Calculated properties

MACE-MPA-0 (machine-learned potential) gives MgCdZn$_{2}$Te$_{4}$ (space group I-4m2) an energy of formation of -0.36 eV/atom. DFT-PBEsol predicts that CsRbPdC2 (space group P3m1) has an energy of formation of 0.06 eV/atom. DFT-PBEsol predicts that Pb7S5Se2 (space group R-3m) has an energy of formation of -0.55 eV/atom. hybrid DFT (HSE06) gives MgAg2SnSe4 (space group I-42m) an energy of formation of -0.61 eV/atom.